First-principles data

Compound	Case	Functional	Remark	Product-state length of the newly formed Si–N bond [angstrom]
methylated amorphous SiO2 (a model of SiOCH), with 2.8 Si-CH3 and 1.4 OH per nm²	reaction OH* + pyrrole → NC4H4* + H2O, 1.45 nm² cell	r²SCAN+rVV10	one patch of a glass that a learned potential made; the slab may have a lower form	1.72